PBEsol+SOC predicts that tetragonal Ce2NiRh5B2 (space group I4/mmm) has a net moment of 0.08 μB per atom. vdW-DF2 predicts that μ-Nb6Co7 (space group R-3m) has a density of states within about 0.4 eV of the Fermi level of 1.274 states/eV per atom, a spin polarisation near the Fermi level of -0.36 % and a largest spin moment on one atom of 0.154 μB.